Calculated properties

| Crystal | Space group | Theory | Ru quadrupolar coupling constant CQ (absolute value) [MHz] | Highest Ru NQR frequency [MHz] | Electric field gradient Vzz at O [×10²¹ V/m²] | ηQ(O) | O quadrupolar coupling constant CQ (absolute value) [MHz] | Highest O NQR frequency [MHz] |
|---|---|---|---|---|---|---|---|---|
| BaPdRuO₆ | #149 | DFT (r2SCAN) | 68.1 | 18.7 | -8.27 | 0.77 | 5.12 | 1.41 |